Calculated properties

Formula & System & Method & Remark & Result \\
\hline
non-crystalline In-Zn oxide of metal composition In:Zn = 2:1 & O atom (bonded to 2 In and 1 Zn at 1.97 to 2.21 Å), defect-free, quenched sample 1 & LAK on r2SCAN geometries & such values missed their lab check; a learned potential made the glass & ¹⁷O NMR quadrupolar coupling parameter C_Q -1.79 MHz \\
amorphous Ga2O3 & O atom (bonded to 3 Ga; 2.75 Å from the defect) at interstitial H (charge +1; as a hydroxyl; nearest metals Ga at 2.4 Å, Ga at 2.5 Å, Ga at 3.0 Å, Ga at 3.3 Å and Ga at 3.4 Å) & HSE06 on r2SCAN geometries & such values missed their lab check; a learned potential made the glass; the sign means little, as η is near 1 & ¹⁷O NMR quadrupolar coupling parameter C_Q -5.06 MHz \\
amorphous In-Ga-Zn oxide (In:Ga:Zn = 4:1:1) & O atom (bonded to 3 In and 1 Ga; 2.54 Å from the defect) at an O vacancy holding one H (charge +1; as H on metal; the missing O was bonded to 2 In and 1 Ga; nearest metals In at 2.0 Å, In at 2.2 Å, Ga at 2.9 Å, In at 3.3 Å and In at 3.9 Å) & HSE06 on r2SCAN geometries & such values missed their lab check; a learned potential made the glass; includes a lasting rearrangement of the glass & ¹⁷O NMR quadrupolar coupling parameter C_Q 2.34 MHz \\
amorphous InGaZnO$_4$ & O atom (bonded to 2 In, 1 Ga and 1 Zn; to 1 In, 1 Ga and 1 Zn without the defect; 3.63 Å from the defect) at an O vacancy (charge +2; the missing O was bonded to 1 In and 3 Zn; nearest metals Zn at 2.0 Å, In at 2.2 Å, Zn at 2.4 Å, Zn at 2.7 Å and Zn at 3.3 Å) & LAK on r2SCAN geometries & such values missed their lab check; a learned potential made the glass; includes a lasting rearrangement of the glass & ¹⁷O NMR quadrupolar coupling parameter C_Q -2.96 MHz \\
non-crystalline In-Ga oxide of metal composition In:Ga = 3:1 & O atom (bonded to 2 In and 1 Ga; 2.69 Å from the defect) at an O vacancy holding one H (charge +1; as H on metal; the missing O was bonded to 3 In and 1 Ga; nearest metals In at 2.1 Å, In at 2.4 Å, In at 2.5 Å, Ga at 3.2 Å and Ga at 3.4 Å) & LAK on r2SCAN geometries & such values missed their lab check; a learned potential made the glass; includes a lasting rearrangement of the glass & ¹⁷O NMR quadrupolar coupling parameter C_Q 5.27 MHz \\
amorphous phase of In-Ga-Zn-O with 2:1:2 cation stoichiometry & O atom (bonded to 2 In and 1 Zn; 2.98 Å from the defect) at interstitial H (charge -1; as a hydroxyl; nearest metals Zn at 2.3 Å, Ga at 2.5 Å, Ga at 2.5 Å, Zn at 2.6 Å and Zn at 2.8 Å) & HSE06 on r2SCAN geometries & such values missed their lab check; a learned potential made the glass; metals trap two of the electrons, and in HSE06 such forms are almost never as stable as charge +1 & ¹⁷O NMR quadrupolar coupling parameter C_Q 4.24 MHz \\
non-crystalline Ga-Zn oxide of metal composition Ga:Zn = 1:2 & O atom (bonded to 2 Ga and 2 Zn; 3.71 Å from the defect) at an O vacancy (charge +2; the missing O was bonded to 1 Ga and 2 Zn; nearest metals Zn at 2.5 Å, Zn at 2.5 Å, Ga at 2.9 Å, Ga at 3.1 Å and Ga at 3.4 Å) & LAK on r2SCAN geometries & such values missed their lab check; a learned potential made the glass; includes a lasting rearrangement of the glass; the sign means little, as η is near 1 & ¹⁷O NMR quadrupolar coupling parameter C_Q 2.66 MHz \\
non-crystalline Ga-Zn oxide of metal composition Ga:Zn = 1:5 & O atom (bonded to 3 Zn; 2.68 Å from the defect) at an O vacancy (charge +2; the missing O was bonded to 1 Ga and 2 Zn; nearest metals Zn at 2.3 Å, Zn at 2.6 Å, Zn at 2.7 Å, Zn at 2.7 Å and Ga at 3.1 Å) & LAK on r2SCAN geometries & such values missed their lab check; a learned potential made the glass; includes a lasting rearrangement of the glass & ¹⁷O NMR quadrupolar coupling parameter C_Q 3.78 MHz \\
amorphous In-Ga-Zn oxide (In:Ga:Zn = 2:1:1) & O atom (bonded to 2 In and 1 Ga; 2.65 Å from the defect) at an O vacancy holding two H (charge 0; as two H on metals; the missing O was bonded to 3 In and 1 Zn; nearest metals In at 2.0 Å, In at 2.2 Å, In at 2.3 Å, Zn at 3.1 Å and Ga at 3.6 Å) & r2SCAN & such values missed their lab check; a learned potential made the glass & ¹⁷O NMR quadrupolar coupling parameter C_Q 4.97 MHz; η$_Q$ 0.45 \\
amorphous phase of In-Ga-Zn-O with 1:1:4 cation stoichiometry & O atom (bonded to 1 Ga and 2 Zn; 3.63 Å from the defect) at interstitial H (charge -1; as a hydroxyl; nearest metals Zn at 2.5 Å, Zn at 2.6 Å, In at 2.7 Å, In at 2.8 Å and Zn at 2.9 Å) & r2SCAN & such values missed their lab check; a learned potential made the glass; it may ionize in a larger cell; metals trap two of the electrons, and in HSE06 such forms are almost never as stable as charge +1 & ¹⁷O NMR quadrupolar coupling parameter C_Q 3.58 MHz; η$_Q$ 0.64 \\
amorphous In-Ga-Zn oxide (In:Ga:Zn = 10:1:1) & O atom (bonded to 3 In at 2.07 to 2.17 Å), defect-free, quenched sample 3 & HSE06 on r2SCAN geometries & such values missed their lab check; a learned potential made the glass & ¹⁷O NMR quadrupolar coupling parameter C_Q 6.73 MHz \\
non-crystalline In-Ga oxide of metal composition In:Ga = 1:2 & O atom (bonded to 3 In and 1 Ga at 1.97 to 2.41 Å), defect-free, quenched sample 1 & HSE06 on r2SCAN geometries & such values missed their lab check; a learned potential made the glass & ¹⁷O NMR quadrupolar coupling parameter C_Q 1.40 MHz \\